DFT (r2SCAN) predicts that amorphous Ge43Te37Se20 (remark: a learned potential made the glass) has a static dielectric constant ε_0 of 21.6.
DFT (r2SCAN) predicts that melt-quenched amorphous SnO2–ZnO (53 mol% SnO2, 47 mol% ZnO) (remark: a learned potential made the glass) has a static dielectric constant ε_0 of 14.8.